| Formula | Symmetry | Case | Method | Remark | Result |
|---|---|---|---|---|---|
| two-layer MoSSe stack with atomic planes Se, Mo, S, S, Mo, Se from bottom to top, under interlayer sliding from AbA BcB into AbA CaC stacking | - | biaxial strain of +4%, stacking sequence read from the bottom up, capital letters denote anions | DFT-LDA | not checked against measurements; rough, as the gap is nearly or fully closed; the LDA lacks long-range dispersion | interlayer binding energy 14.11 meV/Å² |
| AlCl3 adsorbed on Al/Sc-terminated Al3Sc(111) precovered with 2.5 (MeCp) per nm² | - | A = 2.03 nm² | RPBE//rev-vdW-DF2 | the same calculation in rev-vdW-DF2 missed its lab check on clean surfaces; the surface itself rearranges; the layer rearranges into a higher form than its reference, and a lower one may exist; an adsorbed state may be short-lived; it may split as it lands; may include a further rebuilding of the surface | adsorption energy (negative if bound) 0.13 eV |
| amorphous indium-zinc oxide (1:5 In:Zn) | - | O atom (bonded to 4 Zn; 2.97 Å from the defect) (the lower in coupling of 2 such) at an O vacancy holding one H (charge +1; as H on metal; the missing O was bonded to 4 Zn; nearest metals Zn at 1.9 Å, Zn at 2.0 Å, Zn at 2.0 Å, Zn at 2.6 Å and In at 3.0 Å) | DFT (r2SCAN) | such values missed their lab check; a learned potential made the glass; the sign means little, as η is near 1 | quadrupole coupling C_Q of ¹⁷O -1.50 MHz; field-gradient asymmetry η 0.91 |
| amorphous gallium-zinc oxide (5:1 Ga:Zn) | - | Ga atom (with a share of the trapped electrons; neighbours O at 1.91, 1.91 and 1.92 Å; nearest metal Zn at 2.48 Å; 1.78 Å from the defect) at an O vacancy holding one H (charge -1; as H on metal; the missing O was bonded to 2 Ga and 2 Zn; nearest metals Zn at 1.6 Å, Ga at 1.8 Å, Ga at 2.1 Å, Zn at 2.2 Å and Ga at 3.2 Å) | DFT (r2SCAN) | such values missed their lab check; a learned potential made the glass; metals trap two of the electrons | quadrupole coupling C_Q of ⁷¹Ga -24.0 MHz; field-gradient asymmetry η 0.83 |
| clean α-Al2O3(1-102) | - | C atom (in C2H3O2; bonded to 3 H and C) of reacted acetic acid (split into C2H3O2 (on Al) and H (on O)), adsorbed at an areal density of 0.82/nm² | HSE06 ΔSCF on r²SCAN+rVV10 geometries | not checked against measurements; other products may be lower | core-level C 1s binding-energy shift (relative to C bonded to 3 H and C in gaseous AcOH) -0.73 eV |
| the gas-phase ligand exchange NiCl2 + SiH2I2 → NiClI + SiH2ClI | - | - | PW6B95-D3(BJ)//ωB97X-D3(BJ) | not checked against measurements | reaction enthalpy at 298 K -32.5 kJ/mol |
| gaseous GeF4(py) | - | name: tetrafluoro(pyridine)germanium | G0W0@ωB97X-D3(BJ)//ωB97X-D3(BJ) | - | binding energy of occupied level 7 (counted from the highest, with levels of like energy grouped) 14.6 eV; binding energy of occupied level 8 (counted from the highest, with levels of like energy grouped) 14.9 eV; binding energy of occupied level 9 (counted from the highest, with levels of like energy grouped) 15.0 eV; binding energy of occupied level 10 (counted from the highest, with levels of like energy grouped) 15.1 eV; binding energy of occupied level 11 (counted from the highest, with levels of like energy grouped) 15.8 eV; binding energy of occupied level 12 (counted from the highest, with levels of like energy grouped) 16.3 eV |
| gaseous TiBr2 | - | name: titanium dibromide | binary-encounter-Bethe (BEB) theory on G0W0 levels//ωB97X-D3(BJ) | not checked against measurements | electron-impact ionization rate coefficient (Maxwellian electrons, kT = 2 eV) 5.1e-16 m³/s; electron-impact ionization rate coefficient (Maxwellian electrons, kT = 3 eV) 4e-15 m³/s; electron-impact ionization rate coefficient (Maxwellian electrons, kT = 5 eV) 2.4e-14 m³/s; electron-impact ionization rate coefficient (Maxwellian electrons, kT = 10 eV) 1.1e-13 m³/s |
| zinc-blende ZnS | F-43m | Co_Zn, spin state with total moment 3 μB for defect charge 0 and 2 μB for defect charge -1 | hybrid DFT (HSE06) | such values missed their lab check | relaxation energy (charge 0, from the geometry of charge -1) 0.28 eV; Huang Rhys factor (charge 0, from the geometry of charge -1) 12; effective phonon energy (charge 0, along the 0/-1 configuration coordinate) 19 meV; relaxation energy (charge -1, from the geometry of charge 0) 0.26 eV; Huang Rhys factor (charge -1, from the geometry of charge 0) 11; effective phonon energy (charge -1, along the 0/-1 configuration coordinate) 19 meV |
| amorphous indium-gallium oxide (1:2 In:Ga) | - | O atom (bonded to 1 In and 2 Ga at 1.87 to 2.09 Å), quenched structure 5, no defects | HSE06 on r²SCAN geometries | such values missed their lab check; a learned potential made the glass | quadrupole coupling C_Q of ¹⁷O 4.17 MHz |
| antiferrodistortive strontium titanate | - | Ru_Ti, charge +1, spin 3/2, about C1 symmetry, nucleus: O with 1 Ru at 1.90 Å, 1 Ti at 2.09 Å and 2 Sr at 2.72 Å, 1.9 Å from the atom with the most spin | r²SCAN on HSE06 geometries | some of the distortion may be the host's own | quadrupole coupling eQVzz/h of ¹⁷O -4.16 MHz; net spin on the atom (in its Voronoi cell) 0.185 electrons |
| gas-phase abstraction Sb(N(CH3)2)3 + H → Sb(CH3NCH2)(N(CH3)2)2 + H2 | - | - | ωB97X-D3(BJ) | - | C-H distance (reacting bond in the first reactant) 1.11 Å; C-H Mayer bond order (reacting bond in the first reactant) 0.95; Hirshfeld charge on the Sb in the first reactant 0.45 e; Hirshfeld charge on the C at the reaction site in the first reactant -0.08 e |
| monoclinic hafnium oxide | P21/c | Si_Hf-V_O complex, O site with Hf coordination number 3 and average bond distance 2.08 Å, supercell moment 0 μB for charge +2, 1 μB for charge +1 | DFT (r2SCAN) | one charge is never the lowest (negative U); such energies were too low in their lab check | vertical photoionization energy (electron release from charge +1) 2.50 eV |
| single hydrogen solute atom on a substitutional site 4.0 Å below the (110) surface of rhodium | - | vacancy formation included, H at the side of the vacancy | rev-vdW-DF2 | this method missed its lab check on pure metals | substitution energy (H taken from gaseous ½ H2, Rh returned to solid Rh) 1.62 eV; segregation energy (from the like site 5.2 Å deep, negative if this site is favored) -0.01 eV |
| Ru(0001), with a quarter layer of O in hcp hollows (2×2) | - | reaction InMe3 → InMe2* + Me* (dissociative adsorption), 1.01 nm² cell | RPBE//r²SCAN+rVV10 | r2SCAN+rVV10 missed its lab check on barriers; a barrierless path may exist; a higher saddle may lie on the way; the saddle covers only a later part of the step; the saddle covers only part of the step; the saddle may be that of another motion | reverse barrier 0.36 eV |
| gaseous SiF3(OAc) | - | name: (acetato)trifluorosilane | binary-encounter-Bethe (BEB) theory on Hartree-Fock orbitals with an ωB97M-V threshold | this method missed its lab check | peak total electron-impact ionization cross section 10.9 Å² |
| α-quartz silica | - | Ga_Si-Ga_Si complex, charge -1, spin 1/2, about C1 symmetry, nucleus: Si with 4 O at 1.59 to 1.62 Å, 3.4 Å from the atom with the most spin | DD-PBE0 on HSE06 geometries | - | net spin on the atom (in its Voronoi cell) 0.000 electrons |
| hydroxylated anatase TiO2(001), with 4.7 terminal OH per nm² | - | N atom (bonded to 2 C, and to Ti of the surface) of intact adsorbed imidazole, coverage 0.78 per nm² | PBEsol ΔSCF on r²SCAN+rVV10 geometries | not checked against measurements; the real surface's full reconstruction is left out | core-level N 1s binding-energy shift (relative to N bonded to 2 C in gaseous imidazole) 0.60 eV |
| the reaction CH3OH* → CH2OH* + H* on Ir(111) precovered with 9.7 O per nm² | - | 1.03 nm² cell | RPBE//rev-vdW-DF2 | the layer rearranges into a higher form than its reference, and a lower one may exist; the barrier may be too high, as the path starts above the reactants' lowest state; the search may have missed a lower arrangement of the layer; the reactant is unbound in this method, so this means little | activation barrier from the adsorbed reactant 1.35 eV |
| β-phase Si3N4(0001), clean and reconstructed | - | one impact of a neutral 50 eV Ar atom, normally incident, offset 0.1 Å from the centre of the widest interatomic gap at the top, straight-line path 0.24 Å from the N 1.7 Å below the top and 1.54 Å from the Si 1.9 Å below the top, Ts = 0 K | r²SCAN molecular dynamics | the slab is thin for this impact; one trajectory, not a mean | greatest depth of the Ar (below the host's highest atom, negative above it) 3.38 Å |
| tantalum | Im-3m | free-standing wire, 1.97 nm across and running along [111],, periodic cell of 48 atoms, current parallel to the wire, at 300 K | PBEsol on rescaled r²SCAN geometries | not checked against measurements; the k-mesh may miscount a channel | ballistic conductance (Fermi level shifted by -0.2 eV) 31.1 G₀; ballistic conductance (Fermi level shifted by -0.1 eV) 29.3 G₀; ballistic conductance (Fermi level shifted by +0.1 eV) 29.2 G₀; ballistic conductance (Fermi level shifted by +0.2 eV) 30.3 G₀ |
| Cu(100) clean surface | - | reaction H2 → H* + H* (dissociative adsorption), surface supercell of 1.01 nm² | rev-vdW-DF2//r²SCAN+rVV10 | r2SCAN+rVV10 missed its lab check on barriers | activation barrier (from the adsorbed state) 0.39 eV; transition-state energy (relative to the separated reactants) 0.44 eV; reverse barrier 0.75 eV; overall barrier (largest rise from any state to a later one) 0.44 eV |
| gallium nitride | - | In_Ga-V_N complex, charge 0, spin 1/2, about Cs symmetry, nucleus: Ga with 3 N at 1.95 Å, with the most spin | PBEsol on HSE06 geometries | - | quadrupole coupling eQVzz/h of ⁶⁹Ga 27.7 MHz; net spin on the atom (in its Voronoi cell) 0.200 electrons |
| (0001)-oriented wurtzite-phase ZnO, surface-hydroxylated to 5.6 bridging OH groups/nm² | - | surface O atom (bonded to H and Zn, and to Ga of the adsorbate; 0.6 Å above the adsorbate-free surface's top heavy atom) beside the adsorbed product of the step O-H* + GaCl3 → O-GaCl2* + HCl, adsorbed at an areal density of 0.92/nm² | r²SCAN ΔSCF on r²SCAN+rVV10 geometries | its lab check passed, but had no case like this; the slab has an unscreened polarization field; the product may have lower forms | final-state (screening) part of the O 1s shift (relative to the substrate's own line) 1.26 eV |
| bilayer of GaSe-type In2SeTe (Se-In-In-Te from the bottom) in AbbA BccB stacking | - | atomic planes listed from the bottom, A/B/C for anions and a/b/c for cations | DFT-LDA | not checked against measurements | interlayer spacing between the facing atomic planes 2.934 Å; electrostatic potential step (vacuum above minus below) 414.8 mV; interlayer shear mode of rigid layers 14.7 cm-1; interlayer breathing mode of rigid layers 23.8 cm-1 |
| amorphous In-Ga oxide (In:Ga = 1:5) | - | Ga atom (neighbours O at 1.82, 1.86, 1.87 and 1.93 Å; nearest metal Ga at 2.88 Å; 2.46 Å from the defect) at interstitial H (charge +1; as a hydroxyl; nearest metals Ga at 2.5 Å, In at 2.6 Å, Ga at 2.6 Å, Ga at 2.7 Å and In at 2.8 Å) | HSE06 ΔSCF on r²SCAN geometries | not checked against measurements; a learned potential made the glass; without the cell's charged background, about 0.2 eV higher per unit of positive charge | core-level Ga 2p binding-energy shift (relative to its element's mean in the defect-free film) 0.89 eV |
| amorphous In-Ga-Zn oxide (In:Ga:Zn = 1:1:4) | - | O atom (bonded to 1 In, 1 Ga and 1 Zn; to 1 In, 1 Ga and 2 Zn without the defect; 3.19 Å from the defect) at an O vacancy with one H 3.0 Å away (charge -1; as H on metal; the missing O was bonded to 1 In and 2 Zn; the metals nearest to the vacant site are In at 1.5 Å, Zn at 1.7 Å, Zn at 2.6 Å, Ga at 3.1 Å and Zn at 3.1 Å) | DFT (r2SCAN) | not checked against measurements; a learned potential made the glass; metals trap two of the electrons, and in HSE06 such forms are almost never as stable as charge +1; without the cell's charged background, about 0.2 eV higher per unit of positive charge; with the core hole its sign may differ | initial-state O 1s binding-energy shift (relative to its element's mean in the defect-free film) -0.13 eV; initial-state O 1s binding-energy shift (relative to the same atom without the defect) -0.29 eV |
| amorphous In-Ga-Zn oxide (In:Ga:Zn = 1:2:1) | - | Ga atom (bonded to 4 O and 1 H; to 4 O without the defect; 2.06 Å from the defect) at an O vacancy with two H 2.2 and 4.7 Å away (charge +2; as one H on metal and a hydroxyl; the missing O was bonded to 2 In, 1 Ga and 1 Zn; the metals nearest to the vacant site are Zn at 2.0 Å, Ga at 2.1 Å, In at 2.5 Å, In at 2.9 Å and Ga at 3.2 Å) | DFT (r2SCAN) | not checked against measurements; a learned potential made the glass; without the cell's charged background, about 0.2 eV higher per unit of positive charge; with the core hole its sign may differ | initial-state Ga 1s binding-energy shift (relative to its element's mean in the defect-free film) 0.17 eV; initial-state Ga 1s binding-energy shift (relative to the same atom without the defect) 0.05 eV |
| bare NiAl(110) | - | ordered monolayer of the alcohol C8H18O (R-OH → RO* + ½ H2, R = octyl), 4.33 molecules per nm², 1 per cell | r²SCAN+rVV10 on rev-vdW-DF2 geometries | not checked against measurements | reaction energy per molecule (from the uncoated surface and the gas, negative if favourable) -1.53 eV; work function of the uncoated surface 4.86 eV |
| C3≡Si• dangling bond near the SiO2/4H-SiC polar-face interfaces, model 3 | - | 0.6 Å into the 4H-SiC from interface 1, the Si face, (0001), of 4H-SiC against SiO2, total charge 0, reaction: Si• + H2O → Si-OH + H | r²SCAN+rVV10 | one path at one site in one model; the released atom ends up bonded, not free; the top is that of the reactants' approach, before the bond breaks; not checked against measurements | forward barrier 0.16 eV; reverse barrier 2.55 eV |
| clean Mo(110) surface | - | band of the Si-C stretch of CH3 bonded to Si (one mode per cell) at the reacting site before the step Cl* + SiMe3* → SiMe3Cl (earlier: SiMe3Cl dissociates at its bond to Cl), simulation cell of 1.1 nm² | DFT (PBEsol) | not checked against measurements | infrared intensity (per cell, field normal to the surface) 1.8 km/mol |
| reaction CH3* → CH2* + H* on Si-terminated C54-TiSi2(111) precovered with 10.3 CH3 per nm² | - | A = 1.36 nm² | RPBE//rev-vdW-DF2 | the layer has a lower arrangement that the search missed; the surface itself rearranges; counts from the reactant's rearranged layer; may include a further rebuilding of the surface | energy of the transition state less that on the clean surface, both relative to the gas 1.28 eV |